{"compound": "adsorbate-free Cu(111)", "system": "surface Cu atom (bonded to 9 Cu, and to Al of the adsorbate; 0.1 Å above the adsorbate-free surface's top heavy atom) beside the adsorbed product of the step AlMe2(OiPr) → AlMe(OiPr)* + Me*, surface concentration Γ = 1.14 nm⁻²", "method": "r2SCAN on r2SCAN+rVV10 geometries", "remark": "the product may have lower forms", "Bader charge of Cu (ground state) [e]": -0.04, "Bader charge of Cu (with the core hole, counting its charge) [e]": 0.45}